At the B3LYP level, a Cd atom occupying a Hg lattice site (CdHg) (site 3 of 5) in Hg<sub>5</sub>ZnTe<sub>6</sub> (P3m1, #156) (1 in every 15 substituted) shows a calculated widest gap near the Fermi level of 0.369 eV and a calculated gap between filled and empty levels of 0.369 eV.

At the hybrid DFT (HSE06) level, Ca<sub>2</sub>PdAu (Cmmm, #65) shows an elastic constant C33 of 80.76 GPa, an elastic constant C44 of 24.39 GPa, a Poisson's ratio (Hill average) of 0.301, a longitudinal speed of sound in a polycrystal of 3.461 km/s, a transverse speed of sound in a polycrystal of 1.847 km/s and an elastic Debye temperature of 215.2 K.

At the DFT (PBEsol) level, the La<sub>6</sub>CuSe<sub>5</sub>(010) surface (C2/m, #12) (d<sub>slab</sub> = 12.7 Å) shows a work function of 2.72 eV.

At the optB88-vdW level, a Sb atom occupying a Si lattice site (SbSi) (next to 6 Si) in ordered Ge<sub>0.125</sub>Si<sub>0.875</sub> (R-3m, #166) (1 in every 28 substituted) (remark: doubtful: it includes the strain energy of another functional's geometry) shows a substitution energy of 0.18 eV.

At the RS-DDH level, Au substituting for Cd in Cd2SnSe4 (I-42m) (1 in 10) shows a calculated gap between filled and empty levels of 0.922 eV, a net spin moment of the cell of 1 μB and a largest spin moment on one atom of 0.229 μB.

At the v2-sregTM level, a Pb atom occupying a Rh lattice site (PbRh) in B2 rhodium aluminide (1 in every 16 substituted) shows a density of states within about 0.4 eV of the Fermi level of 0.405 states/eV per atom.

According to DFT (r2SCAN), a Zn atom occupying a Mg lattice site (ZnMg) in MgNi<sub>4</sub>Sb (F-43m, #216) (1 in every 4 substituted) has a lattice constant a of 6.791 Å, a mean distance from the doped site to its 16 nearest neighbours of 2.832 Å and a change in volume per atom of -0.672 %.

At the DFT (r2SCAN) level, a neutral Ge vacancy (site 2 of 9) in SnGe9Si6 (R3m) (48-atom cell, from the pure elements) (remark: doubtful) shows a formation energy of 3.07 eV.